Q: What does PBE+D3(BJ) give for a neutral Al vacancy in zinc-blende AlAs (F-43m) (32-atom cell) (remark: doubtful: the moment doesn't fit the electron count, so bands are partly filled on this k-mesh)?
A: The total magnetic moment per cell is 1.881 μ_B and the max. atomic spin moment ms is 0.327 μ_B.

Task: estimate the PBEsol result for a neutral Si-site vacancy (V_Si) in ZrSiC2 (R3m) (28-atom supercell, referenced to the pure elements).
Answer: E_f 6.9 eV

Task: estimate the PBE result for Al3AsP2 (Cmc2_1).
Answer: mh* (harmonic average over directions) 0.385 m_0, G_VRH 42.92 GPa, VRH-averaged elastic modulus E 108.7 GPa, highest Gamma-point phonon wavenumber of the calculated cell 424.2 cm⁻¹ and AlP–AlAs mixing energy (P63mc endmembers as reference) 2.737 meV atom⁻¹

Task: estimate the r²SCAN+D3(BJ) result for a freestanding sheet of AlSe (C2/m) (2-layer slab).
Answer: avg. NN distance rNN 2.448 Å, thickness between the outermost atoms 8.840 Å and mean layer spacing 5.670 Å

Q: What does vdW-DF-cx give for TaNb2C3 (0 0 1) (Immm) (film 19.0 angstroms in thickness)?
A: The work function Φ is 4.0 eV.

Task: estimate the PBE result for TaNbCTe (1 0 0) (Imm2) (film 4.8 angstroms in thickness).
Answer: work function Φ 4.1 eV

Task: estimate the PBE+D3(BJ) result for Sb4S5Se (Cm).
Answer: cell length a 18.38 Å, b-axis lattice constant 3.903 Å, unit-cell parameter c 6.761 Å, calculated density 5.012 g cm⁻³, avg. NN distance rNN 2.705 Å and conventional unit cell angle β 97.14 °

Task: estimate the PBEsol result for Be2Mg3O5 (Imm2).
Answer: conduction-band effective mass 0.39 m_0

Task: estimate the LDA result for P substituting for Si (next to 4 Sn) in Sn2GeSi (P3m1) (1 in 8).
Answer: substitutional energy 0.2 eV

Q: What does r²SCAN+rVV10 give for CoNiGeSi (P2_1) (remark: doubtful: it includes the strain energy of another functional's geometry)?
A: The E_form is -0.3 eV per atom.

Task: estimate the PBEsol result for CoNi3Al4 (P4/mmm).
Answer: cell length a 2.840 Å and unit-cell parameter c 11.52 Å

Q: What does PBE+D3(BJ) give for a freestanding sheet of TaNbWS6 (Cm) (2-layer slab)?
A: The cleaving energy is 0.6 J/m^2.

Q: What does PBE give for a neutral As-site vacancy (V_As) (site 2 of 2) in aktashite (Cu6Hg3As4S12) (simulation box of 25 atoms)?
A: The calculated maximum gap around the Fermi energy is 0.588 eV and the calculated energy gap between occupied and unoccupied states is 0.000 eV.

Task: estimate the PBE result for the (100) surface of FeNiSi2 (P21) (13.4 Å film) (remark: doubtful).
Answer: avg. NN distance rNN 2.324 Å, height difference between the highest and lowest nuclei in the film 11.80 Å and minimum nearest-neighbour distance 2.290 Å

Q: What does PBEsol give for Pd on the Ag site (Pd_Ag) in Ta6AuAg (Pm-3) (1/4 substitution)?
A: The cell length a is 5.174 Å, the average bond length at the dopant site (12 nearest neighbors) is 2.877 Å and the lattice volume change on a per-atom basis is -0.337 %.

Task: estimate the PBEsol result for P on the S site (P_S) in PtS2 (P-3m1) (-0.8% biaxial strain in the (0001) plane, 1/18 doping) (remark: doubtful: it includes the strain energy of another functional's geometry).
Answer: substitutional energy 0.2 eV